{"compound": "SiOCH, modeled as methylated amorphous SiO2 with 2.8 Si-CH3 and 1.4 OH per nm²", "system": "reaction iPrOH → OiPr* + H* (by O-H scission, opening one of the surface's Si-O bonds; iPrOH = isopropanol), 1.45 nm² cell", "method": "HSE06-D3(BJ)//r2SCAN+rVV10", "remark": "r2SCAN+rVV10 missed its lab check on barriers; one patch of a glass that a learned potential made; the slab may have a lower form", "activation barrier relative to the adsorbed state [eV]": 1.53, "TS energy relative to separated reactants [eV]": 0.68}
{"compound": "hydrogen substituting for oxygen (H_O) in a-InGaZnO4 at a low density of 4.75 g/cm³", "system": "charge +1, with H bonded to In at 2.03 Å, In at 2.07 Å, In at 2.35 Å, and 2.64 Å from the nearest O", "method": "DFT (r2SCAN)", "remark": "a learned potential made the glass; this method's wavenumbers just missed their lab check", "wavenumber of the stiffest harmonic H mode [cm^-1]": 1044, "net atomic charge of H from Bader analysis [e]": -0.49}
{"compound": "Si", "space_group": "Fd-3m", "system": "decohesion at a (111) layer of carbon atoms substituting for silicon, 1.95 C per nm² or 1 per 4 primitive cells of the plane, neutral cell, cut between atomic planes 2.36 Å apart", "method": "DFT (r2SCAN)", "remark": "on a k-mesh that may miss the band edges", "computed band gap of the widely separated, unrelaxed cleaved halves [eV]": 0.28}
{"compound": "Ru", "space_group": "P63/mmc", "system": "free-standing 1.71 nm thick (0001) film, 8 atomic layers, with 7.9 F atoms/nm² adsorbed in an ordered layer on the top face, 300 K, current along [11-20], by projection on atomic spheres", "method": "DFT (r2SCAN)", "ballistic conductance projected onto the F adsorbate, normalized to the total [%]": 0.8, "G_layer/G_total (ballistic, layer 1 from the top) [%]": 15.4, "G_layer/G_total (ballistic, layer 2 from the top) [%]": 9.3, "G_layer/G_total (ballistic, layer 3 from the top) [%]": 10.6, "G_layer/G_total (ballistic, layer 4 from the top) [%]": 12.2, "G_layer/G_total (ballistic, layer 5 from the top) [%]": 11.6}
{"compound": "unsupported 5-cation-layer HfO2 (111) slab cleaved from the monoclinic P21/c phase", "system": "with 1 × (3 O replaced by 2 N) on each face per 49 Å² cell", "method": "r2SCAN+rVV10", "remark": "the same calculation in HSE06 missed its lab check; the k-mesh can miss a band edge", "average bulk-referenced IP of the two surfaces [eV]": 6.64}
{"compound": "alpha-Al2O3", "space_group": "R-3c", "system": "interstitial O, charge +1, spin 1/2, about C1 symmetry, nucleus: O with 1 O at 1.33 Å and 3 Al at 1.90 to 2.08 Å, 1.33 Å from the atom with the most spin", "method": "hybrid DFT (HSE06)", "¹⁷O HFC principal value Aii (lowest in magnitude) [MHz]": 16.4, "¹⁷O principal hyperfine coupling constant (middle by magnitude) [MHz]": 20.6, "principal component of A(¹⁷O) with the largest absolute value [MHz]": -90.9, "core correction A1c to the ¹⁷O Fermi-contact hyperfine coupling [MHz]": 27.1}
{"compound": "the gas-phase reaction Co(Me-amd)2 → CoH(Me-amd) + CH3NC(CH3)NCH2", "system": "Me-amd: N,N'-dimethylacetamidinate", "method": "r2SCAN+rVV10//PBE0-D3(BJ)", "remark": "not checked against measurements; a ground state's spin is unsure", "enthalpy of reaction at 298 K [kJ/mol]": 273.4}
{"compound": "Mo(NMe2)4 adsorbed on β-Si3N4(0001) with 6.0 F and 6.0 NH per nm²", "system": "coverage 0.67 per nm², intact", "method": "ωB97M-V//r2SCAN+rVV10", "remark": "not checked against measurements", "ΔE_ads (negative means binding) [eV]": -0.66}